DFT results

When a neutral V_H center in orthorhombic KH₂N (P2₁2₁2) (32-atom supercell) is calculated with HSE06 (remark: doubtful: the result may have an error that comes from the set-up or the analysis), the largest spin moment on one atom is 0.290 μB.

When the (11-20) surface of CrZrCN (R3m) (7.9 Å film) is calculated with HSE12s (remark: not the ground state), the largest spin moment on one atom is 2.539 μB.

We ran PBEsol on the (101̄0) surface of β1-potassium hexafluorouranate(IV) (22.7 Å thin film) and found that its largest spin moment on one atom is 1.671 μB.

We ran r²SCAN on a Ge_Ga center (site 4 of 4) in trigonal Al₂Ga₄PSb₅ (P3m1) (substituted fraction x = 1/12) (remark: doubtful) and found that its largest spin moment on one atom is 0.041 μB.

When a Mo_Sr center in tetragonal CuSrO₂ (substituted fraction x = 1/8) is calculated with HSE06 (remark: doubtful: differences from other cells or methods may come from unequal k-meshes, smearings or other settings), the largest spin moment on one atom is 1.342 μB.

We ran PBEsol on the (110) surface of tetragonal NiPd₅ (P4/mmm) (3.8 Å thin film) and found that its largest spin moment on one atom is 0.977 μB.

We ran HSE06 on the (010) surface of SrAgCrTe3 (P21/m) (8.4 Å film) and found that its largest spin moment on one atom is 3.558 μB.

We ran HISS on a 2D sheet of trigonal Cr₂MnO₈ (P3̄) (2 ML) and found that its largest spin moment on one atom is 2.715 μB.

We ran BLYP on the (100) surface of tetragonal potassium manganese chloride (KMnCl₃) (P4/mbm) (10.3 Å thin film) (remark: not the ground state) and found that its largest spin moment on one atom is 4.629 μB.

When the (001) surface of monoclinic cobalt metagermanate (CoGeO₃) (C2/c) (9.9 Å thin film) is calculated with GAM, the largest spin moment on one atom is 2.616 μB.

When monoclinic Ga₂Cr₂Se₃S₃ (Cm) is calculated with r²SCAN, the largest spin moment on one atom is 3.097 μB.

We ran LDA on the (112̄0) surface of rhombohedral CrNaSe₂ (R3m) (9.3 Å thin film) and found that its largest spin moment on one atom is 3.420 μB.

When Sb substituting for Se (site 2 of 4) in AgBSe2 (P1) (1 in 16) is calculated with PBEsol+D3(BJ) (remark: doubtful: differences from other cells or methods may come from unequal k-meshes, smearings or other settings), the largest spin moment on one atom is 0.243 μB.

We ran HSE06 on the (100) surface of tetragonal Ir₂UGe₂ (P4/nmm) (4.1 Å thin film) (remark: not the ground state; doubtful: the result may have an error that comes from the set-up or the analysis) and found that its largest spin moment on one atom is 1.947 μB.

When Li2RuSnO6 (Pnn2) is calculated with HSE06, the largest spin moment on one atom is 1.173 μB.

When the (001) surface of monoclinic VZr₂N₂ (C2/m) (11.0 Å thin film) is calculated with r²SCAN (remark: doubtful: differences from other cells or methods may come from unequal k-meshes, smearings or other settings), the largest spin moment on one atom is 1.730 μB.

When tetragonal Mn₂Rb₃Br₇ (I4/mmm) is calculated with LDA (remark: not the ground state), the largest spin moment on one atom is 4.534 μB.

When trigonal VCsS₂O₈ (P3̄) is calculated with EV93, the largest spin moment on one atom is 1.877 μB.

We ran r²SCAN on La4MnOSe6 (P63mc) and found that its largest spin moment on one atom is 4.390 μB.

When the (112̄0) surface of trigonal FeCs₂F₆ (P3̄m1) (9.1 Å thin film) is calculated with r²SCAN, the largest spin moment on one atom is 3.293 μB.

When the (010) surface of monoclinic Ag₂Cr₂SbS₆ (C2/m) (5.4 Å thin film) is calculated with LDA, the largest spin moment on one atom is 2.996 μB.

When cubic WNiSrRaO₆ (F4̄3m) is calculated with r²SCAN+rVV10 (remark: not the ground state), the largest spin moment on one atom is 1.718 μB.

We ran PBEsol on the (112̄0) surface of trigonal GaNiTlF₆ (P312) (7.8 Å thin film) and found that its largest spin moment on one atom is 1.671 μB.

We ran HSE06 on the (100) surface of Cs2VF4 (I4/mmm) (6.3 Å film) (remark: not the ground state) and found that its largest spin moment on one atom is 2.442 μB.

When defect chalcopyrite cobalt thiogallate is calculated with PBEsol, the largest spin moment on one atom is 2.103 μB.

We ran HISS on orthorhombic VCl₂I (Amm2) and found that its largest spin moment on one atom is 1.873 μB.

When cubic MnCaF₆ (Fm3̄m) is calculated with PBEsol+U, the largest spin moment on one atom is 2.936 μB.

When a Ga_Pb center in orthorhombic PZO (PbZrO₃) (Imma) (substituted fraction x = 1/8) is calculated with PBEsol (remark: doubtful: differences from other cells or methods may come from unequal k-meshes, smearings or other settings), the largest spin moment on one atom is 0.172 μB.

We ran r²SCAN on the (010) surface of FeBi2F8 (C2/m) (7.3 Å film) and found that its largest spin moment on one atom is 3.518 μB.

We ran r²SCAN on tetragonal TaVO₄ (I4₁md) and found that its largest spin moment on one atom is 1.622 μB.

When the (110) surface of monoclinic Fe₅O₈ (C2/m) (4.8 Å thin film) is calculated with r²SCAN, the largest spin moment on one atom is 3.919 μB.

When an Au_Mg center in tetragonal HfMgN₂ (I4₁/amd) (substituted fraction x = 1/8) is calculated with MGGAC, the largest spin moment on one atom is 0.365 μB.